* Au4Ti3O8 (R-3m): HSE06 theoretical lowest direct bandgap 1.23 eV, theoretical band gap with SOC 1.02 eV
* silver tetrathiotungstate (Ag2WS4) (I-42m), NSP calculation: r2SCAN+rVV10 theoretical lowest direct bandgap 1.83 eV